Calculated properties

## K2Au2GeSe4 in Fddd, (010) surface, 14.0 Å film
PBE results
EA: 3.73 eV

## InGa<sub>2</sub>As<sub>3</sub>(100) surface in I-4m2, 8.3 Å slab
PBE results
EA: 3.99 eV